Computed values

When the He–vacancy complex in Co (cobalt) in P63/mmc (ferromagnetically ordered) is calculated with RPBE (remark: not checked against measurements), the log₁₀(N_vac/N_host) for a trapped He fraction of 0.5 at T = 100 °C is -33.8, the log₁₀(N_vac/N_host) for a trapped He fraction of 0.5 at T = 400 °C is -18.6 and the log₁₀(N_vac/N_host) for a trapped He fraction of 0.5 at T = 800 °C is -11.5.
When He trapped at a vacancy of Mo in MoN in Pnma is calculated with RPBE on rescaled r2SCAN geometries (remark: not checked against measurements), the log₁₀(N_vac/N_host) for a trapped He fraction of 0.5 at T = 100 °C is -45.2, the log₁₀(N_vac/N_host) for a trapped He fraction of 0.5 at T = 400 °C is -25.4 and the log₁₀(N_vac/N_host) for a trapped He fraction of 0.5 at T = 800 °C is -16.2.